crystal; space group; system; method; remark; result
RuAl (ruthenium monoaluminide); No. 221; step running parallel to [010] on Al-terminated (100) terraces, unreconstructed, one layer high; r2SCAN+rVV10 on rescaled PBEsol geometries; this method missed its lab check; step formation energy β per unit length extrapolated to infinite terrace width from 6.0–14.9 Å wide terraces 348.1 meV/Å
NiAl (nickel monoaluminide); No. 221; step running parallel to [010] on Al-terminated (100) terraces, unreconstructed, one layer high; DFT-PBEsol; "the same calculation in r2SCAN+rVV10 missed its lab check; not converged with the slab's thickness or the k-mesh"; step formation energy β per unit length extrapolated to infinite terrace width from 5.7–14.3 Å wide terraces 4.0 meV/Å
Rh (metallic rhodium); No. 225; ledge along [011] on the (100)-oriented surface, unreconstructed, one layer high; RPBE on rescaled PBEsol geometries; the same calculation in r2SCAN+rVV10 missed its lab check; step formation energy β per unit length extrapolated to infinite terrace width from 4.0–14.7 Å wide terraces 58.7 meV/Å
Ru; P63/mmc; step along [-12-10] on the (10-10) surface, unreconstructed, one layer high; DFT-PBEsol; the same calculation in r2SCAN+rVV10 missed its lab check; step formation energy β per unit length extrapolated to infinite terrace width from 8.5–16.9 Å wide terraces 96.7 meV/Å
Cu (copper); No. 225; ledge along [1-10] on the (110)-oriented surface, unreconstructed, one layer high; r2SCAN+rVV10 on rescaled PBEsol geometries; "this method missed its lab check; not converged with the slab's thickness or the k-mesh"; step formation energy β per unit length extrapolated to infinite terrace width from 5.4–16.1 Å wide terraces 5.9 meV/Å